MgTcF6 (space group R-3) (at 5 GPa) was studied in DFT-r2SCAN, where its unit-cell edge length a equals 4.753 Å, its unit-cell parameter c equals 13.72 Å, its density ρ equals 4.384 g/cm3, its avg. NN distance r_NN equals 1.931 Å, its min. Tc–1NN distance equals 1.928 Å and its longest Tc bond length in the first coordination shell equals 1.928 Å. Nb4CrCuB4 (space group P4/m) was studied in DFT-HSE06, where its density of states within about 0.2 eV of the Fermi energy equals 0.173 states/eV per atom, its Hill-averaged shear modulus G_H equals 190.1 GPa, its Hill Young's modulus E_H equals 460.8 GPa, its C11 equals 468.4 GPa, its C12 equals 148.8 GPa and its C13 equals 170.8 GPa. Within DFT-PBEsol, CoAu7 (space group Fm-3m) (remark: not the ground state) is found to have a bulk elastic modulus of 168 GPa. Within HSEsol, ordered WSe1.5Te0.5 (space group P-6m2) is found to have a calculated VBM–CBM gap of 1.19 eV. NbW2S2Se4 (space group P3m1) was studied in r2SCAN+D3(BJ), where its cell volume per atom equals 20.6 Å³/atom. Sc5Sb4S (space group Immm) was studied in PET-MAD-S 1.6 (machine-learned potential), where its cell volume per atom equals 24.0 Å³/atom. 9R-BaGeO3 (space group R-3m) was studied in SevenNet-0 (machine-learned potential), where its Hill-averaged shear modulus G_H equals 54.83 GPa, its Hill Young's modulus E_H equals 139.7 GPa, its C11 equals 182.3 GPa, its C12 equals 69.96 GPa, its C13 equals 41.97 GPa and its C33 equals 258.6 GPa. MgNi2Ga (space group Fm-3m) (same cell size and shape as MgPd2Ga) was studied in r2SCAN+SOC, where its density of states within about 0.2 eV of the Fermi energy equals 0.647 states/eV per atom, its highest spin moment of any atom equals 0.356 μ_B and its max. abs. orbital moment on a single atom equals 0.031 μ_B.